Simulation summary

Formula  Space group  Method  Result
BiCuW2O8  P-1, #2  r2SCAN  elastic constant C44 52.0 GPa; elastic constant C55 54.3 GPa; elastic constant C66 49.5 GPa; elastic constant C14 10.8 GPa; elastic constant C15 15.4 GPa; elastic constant C16 -9.0 GPa
Am2O2(CO3)  Cmcm  r2SCAN  magnetic moment per atom 1.50 μ_B/atom